Q: What does PET-OMAD-S (machine-learned potential) give for KRhTe2 (No. 164)?
A: The volume is 27.6 Å³ per atom.

Q: What does DFT (PBEsol) give for a neutral Yb-on-K antisite defect (YbK) in CsK2YbP2O8 (No. 164) (28-atom host supercell) (remark: 4f levels left out; 4f moments left out)?
A: The calculated widest gap near the Fermi level is 4.788 eV and the calculated gap between filled and empty levels is 0.000 eV.